DFT results

MnCo4Ni3 [P-4m2] by SevenNet-l3i5 (machine-learned potential) => compression modulus 171 GPa
cesium tin(IV) iodide (Cs2SnI6) [Fm-3m, cubic], (111)-oriented surface, 20.9 Å thin film by PBE => mean nearest-neighbour distance 3.189 Å, film thickness measured between the outermost atomic centers 17.30 Å, shortest interatomic distance 2.898 Å
chalcopyrite zinc germanium phosphide [I-42d, tetragonal], neutral zinc vacancy defect, vs. pure elements, 32 atoms/cell by PET-OMat-S (machine-learned potential) => defect formation enthalpy ΔHf 2.75 eV
CdPbTe2 [R3m, rhombohedral], two-dimensional (2D) nanosheet, N = 3 layers by HSE06@PBE (remark: doubtful: the k-mesh, or the interpolation on it, may be too coarse) => ionization energy 5.60 eV